Calculated properties

NiRhIr2 in C2/m; DFT (r2SCAN); Drude plasma energy ħΩ_p: 6.63 eV; rms band velocity at the Fermi level: 4.80 ×10⁵ m/s; λ × ρ_0: 6.04 ×10⁻¹⁶ Ω m²; minimum plasma frequency: 5.12 eV; maximum plasma frequency: 7.54 eV; best-axis ρλ: 4.91 ×10⁻¹⁶ Ω m²
K2Ce2InS6 in C2/m; r2SCAN+rVV10; Drude plasma energy ħΩ_p: 0.15 eV; rms band velocity at the Fermi level: 0.14 ×10⁵ m/s; λ × ρ_0: 298 ×10⁻¹⁶ Ω m²; minimum plasma frequency: 0.02 eV; maximum plasma frequency: 0.20 eV; best-axis ρλ: 189 ×10⁻¹⁶ Ω m²
tetragonal Mg3Au4Al in P4/mmm, #123; DFT (r2SCAN); Drude plasma energy ħΩ_p: 8.08 eV; rms band velocity at the Fermi level: 12.9 ×10⁵ m/s; λ × ρ_0: 9.94 ×10⁻¹⁶ Ω m²; minimum plasma frequency: 7.83 eV; maximum plasma frequency: 8.20 eV; best-axis ρλ: 9.65 ×10⁻¹⁶ Ω m²
orthorhombic KTh2Se6 in Immm, #71; r2SCAN+rVV10; Drude plasma energy ħΩ_p: 4.00 eV; rms band velocity at the Fermi level: 14.6 ×10⁵ m/s; λ × ρ_0: 44.5 ×10⁻¹⁶ Ω m²; minimum plasma frequency: 0.16 eV; maximum plasma frequency: 6.93 eV; best-axis ρλ: 14.8 ×10⁻¹⁶ Ω m²